DFT results

Q: What does r²SCAN+SOC give for electrons in tetragonal ordered CaSe0.25S0.75 (P4/mmm, #123)?
A: The Seebeck coefficient at 300 K (doping 1e+18 per cm³) is -501 μV/K, the Seebeck coefficient at 300 K (doping 1e+19 per cm³) is -305 μV/K, the Seebeck coefficient at 300 K (doping 1e+20 per cm³) is -128 μV/K and the Seebeck coefficient at 300 K (doping 1e+21 per cm³) is -33 μV/K.